First-principles data

bixbyite In2O3 (Ia-3), Os on In's site, on the In site with 6 O neighbours at a mean 2.18 Å, net spin 2 μB at charge +3 and 3 μB at charge +2, in a metastable form at charge +3 / HISS (remark: such values missed their lab check) / photon energy of vertical emission on electron capture at charge +3, if radiative 2.04 eV
GaN, (Ga_i + Cd_Ga) complex, charge 0, atom: Cd with 4 N at 2.12 to 2.29 Å and 1 Ga at 2.71 Å, part of the defect / r2SCAN / ground-state Bader charge of Cd 0.96 e
aqueous ScF2(H2O)-NHSc(OH)2(H2O) + HF2⁻ reaction (Sc–N cleavage, ScN cluster model), 3 further explicit waters, etchant at 1 mol/L, a path on which the metal first binds the new group / ωB97M-V/C-PCM//B3LYP-D4 (remark: this method missed its lab check; the metal has fewer neighbors than in many solids, so may react far more easily than its film; the metal may hold too few waters; ωB97M-V's barriers on metals are below measured ones; forms with a further bridge, which can be much lower, were left out) / free energy of activation ΔG_act (25 °C, max. rise from reactants or any prior minimum) 49.7 kJ mol⁻¹ / log10 of the Eyring rate constant per bond (s⁻¹) at 25 °C and 1 M etchant 4.1
wurtzite AlN (P63mc), Be on Al's site next to Ca on Al's site, charge -1, spin 1/2, about C1 symmetry, nucleus: Al with 4 N at 1.85 to 1.92 Å, 1.92 Å from the atom with the most spin / HSE06 (remark: the isotropic part lacks core polarization) / isotropic component of the aluminum-27 hyperfine interaction -22.7 MHz / axial part b of the aluminum-27 hyperfine interaction (A∥ = A_iso + 2b) 0.84 MHz